Task: estimate the PET-OMAD-S (machine-learned potential) result for InAlSb2 [R3m] (-1% (0001) biaxial strain).
Answer: lowest zone-center optical phonon frequency (negative if imaginary) 40.73 cm⁻¹

Q: What does PET-MAD-S 1.6+D3(BJ) (machine-learned potential) give for C6H4S4 [P2_1/c] (at 6 GPa)?
A: The lowest zone-center optical phonon frequency (negative if imaginary) is -40.69 cm⁻¹.

Task: estimate the PET-OMat-S (machine-learned potential) result for TaWN2 [P-6m2] (-1.2% (0001) biaxial strain).
Answer: lowest zone-center optical phonon frequency (negative if imaginary) 118.0 cm⁻¹

Task: estimate the BEEF-vdW result for CrCu3 [Pm-3m] (remark: not the ground state).
Answer: lowest zone-center optical phonon frequency (negative if imaginary) 149.7 cm⁻¹

Q: What does r2SCAN+D3(BJ) give for C6H6N2O2 [Pna2_1] (at 2 GPa)?
A: The lowest zone-center optical phonon frequency (negative if imaginary) is 30.57 cm⁻¹.

Task: estimate the PBEsol result for B2 WMo [Pm-3m] (+2% biaxial strain in the (001) plane).
Answer: lowest zone-center optical phonon frequency (negative if imaginary) 175.1 cm⁻¹

Q: What does PET-OMat-S (machine-learned potential) give for Sc3Zr3VBi2 [P-62m]?
A: The lowest zone-center optical phonon frequency (negative if imaginary) is 77.33 cm⁻¹.

Q: What does PBEsol give for ZrPt2Si2 [I4/mmm]?
A: The lowest zone-center optical phonon frequency (negative if imaginary) is -57.24 cm⁻¹.

Q: What does MACE-MPA-0 (machine-learned potential) give for Rh21B6Sn2 [Fm-3m]?
A: The lowest zone-center optical phonon frequency (negative if imaginary) is 49.80 cm⁻¹.

Task: estimate the r2SCAN result for EuCu [P63/mmc].
Answer: lowest zone-center optical phonon frequency (negative if imaginary) 21.50 cm⁻¹

Task: estimate the SevenNet-0 (machine-learned potential) result for CaCoAuSi2 [I-4m2].
Answer: lowest zone-center optical phonon frequency (negative if imaginary) 58.78 cm⁻¹

Q: What does PBEsol give for ScNbF8 [Amm2]?
A: The lowest zone-center optical phonon frequency (negative if imaginary) is 70.48 cm⁻¹, the one-third of the trace of the high-frequency dielectric tensor is 2.837 and the direction-averaged n(0) is 1.684.

Task: estimate the r2SCAN+D3(BJ) result for C7H4NiO2S7 [C2/c] (at 1 GPa).
Answer: lowest zone-center optical phonon frequency (negative if imaginary) 40.06 cm⁻¹

Task: estimate the PET-OMat-S (machine-learned potential) result for Ag2MgGeSe3Te [Cm].
Answer: lowest zone-center optical phonon frequency (negative if imaginary) 27.68 cm⁻¹

Q: What does PET-OMat-S (machine-learned potential) give for MgPb3S4 [C2/m]?
A: The lowest zone-center optical phonon frequency (negative if imaginary) is 46.12 cm⁻¹.

Q: What does MACE-MPA-0 (machine-learned potential) give for Y2Ni3AlGe4 [P-4m2]?
A: The lowest zone-center optical phonon frequency (negative if imaginary) is 28.51 cm⁻¹.